Computed values

ordered In0.25Al0.25Ga0.5P0.25As0.75 (Pm) by PET-OMAD-S (machine-learned potential) -> volume per atom 23 Å³ per atom